At the DFT-r2SCAN level, GaIn₃La₄ [R3̄m, #166] shows a density of 6.727 g/cm³, a mean distance to the nearest neighbour of 3.319 Å, a lattice constant a of 5.534 Å, a lattice constant c of 27.08 Å and a mean distance from the In site to its 8 nearest neighbours of 3.412 Å.